Computed values

rev-vdW-DF2 run on hexagonal MoTaO₄ in P-6m2, No. 187 (remark: doubtful) finished: electronic density of states near the Fermi level (within about 0.4 eV) = 0.343 states/eV per atom
GGA-PBE run on hexagonal MoTaS₄ in P-6m2, No. 187, point defect Bi_Ta, 1 out of 4 (remark: doubtful) finished: electronic density of states near the Fermi level (within about 0.4 eV) = 0.214 states/eV per atom